Mo2ScCsO8 in P-3m1, uniaxially strained by +1% along [1-100] by HSEsol → calculated energy band gap 5.07 eV
Hf2ZnCdO6 in R3 by HSE06@PBE → calculated energy band gap 5.05 eV
Zn2MgS3 in P3m1 by HSE06@PBE → calculated energy band gap 3.52 eV
InSn in Pm-3m by SCAN → calculated energy band gap 0.00 eV; vs experiment: InSn (phase not stated): band gap 0 eV (a metal, no gap)